DFT results

Ag substituting for Nb in amorphous NbN, unweighted average over sites | PBEsol on r2SCAN geometries (remark: not checked against measurements; a learned potential made the glass; only 1 site gave a value; sites were chosen for an easy hop of the host's atom) | hopping barrier to a neighbouring vacant Nb site 0.99 eV | activation energy of the vacancy hop relative to that of Nb itself (difference in barriers minus vacancy binding) -0.02 eV
W substituting for Nb in amorphous NbN, unweighted average over sites | RPBE on r2SCAN geometries (remark: not checked against measurements; a learned potential made the glass; the electronic state varies in some hops; sites were chosen for an easy hop of the host's atom) | hopping barrier to a neighbouring vacant Nb site 1.52 eV | activation energy of the vacancy hop relative to that of Nb itself (difference in barriers minus vacancy binding) 0.13 eV